DFT results

Calculations on stannite-type Cu₂ZnGeSe₄ ((001) plane strained biaxially by +1%) with DFT (LDA) yield a ΔE vs. the undeformed cell of 1.021 meV/atom and a ⟨σ_∥⟩ (tension positive) of 0.817 GPa.
Calculations on ordered Sn₀.₂₅Si₀.₇₅ in No. 156 (+1.6% [11-20] uniaxial strain, lateral dimensions fixed) with MS2 (remark: doubtful: it includes the strain energy of another functional's geometry) yield a ΔE vs. the undeformed cell of -0.604 meV/atom.
With EAM (force field), we obtain for Fe₅Co₃Ni₂ in No. 65 ((001) plane strained biaxially by +1%) a ΔE vs. the undeformed cell of 0.499 meV/atom and a ⟨σ_∥⟩ (tension positive) of 0.654 GPa.
With DFT (PBEsol), we obtain for WMo2Si6 in C222 (+1% biaxial strain in the (010) plane) a ΔE vs. the undeformed cell of 4.153 meV/atom and a ⟨σ_∥⟩ (tension positive) of 5.058 GPa.
Calculations on BN in No. 187 (+3% biaxial strain parallel to (0001), zero out-of-plane strain) with DFT (LDA) yield a ΔE vs. the undeformed cell of 50.68 meV/atom and a ⟨σ_∥⟩ (tension positive) of 29.03 GPa.
With SCAN, we obtain for t-HfO₂ ((001) plane strained biaxially by -1%) a ΔE vs. the undeformed cell of 4.973 meV/atom and a ⟨σ_∥⟩ (tension positive) of -6.638 GPa.
Calculations on ordered GaTe₀.₅Se₀.₅ in No. 164 (uniaxial strain ε = -3.6% along [0001]) with MACE-MPA-0+D3(BJ) (machine-learned potential) yield a ΔE vs. the undeformed cell of 4.894 meV/atom and a uniaxial stress (tension positive) of -1.492 GPa.
Calculations on Cd3S2Se in P3m1 (-1.5% biaxial strain in the (0001) plane) with Stillinger-Weber (force field) yield a ΔE vs. the undeformed cell of 4.781 meV/atom and a ⟨σ_∥⟩ (tension positive) of -2.027 GPa.
Calculations on Co₂Ni₂Cu in No. 166 ((0001) plane strained biaxially by -3%) with EAM (force field) yield a ΔE vs. the undeformed cell of 25.63 meV/atom and a ⟨σ_∥⟩ (tension positive) of -13.19 GPa.
With PBE+D3(BJ), we obtain for wurtzite AlN in No. 186 ((0001) plane strained biaxially by -0.75%) a ΔE vs. the undeformed cell of 1.698 meV/atom and a ⟨σ_∥⟩ (tension positive) of -3.542 GPa.
Calculations on BaNiF₄ in No. 36 (uniaxial strain ε = -0.75% along [100]) with PET-OMat-S (machine-learned potential) yield a ΔE vs. the undeformed cell of 0.218 meV/atom and a uniaxial stress (tension positive) of -0.634 GPa.
Calculations on GePb5C5Sn in Cm (+3% biaxial strain in the (001) plane) with PET-OMAD-S (machine-learned potential) yield a ΔE vs. the undeformed cell of 18.29 meV/atom and a ⟨σ_∥⟩ (tension positive) of 4.790 GPa.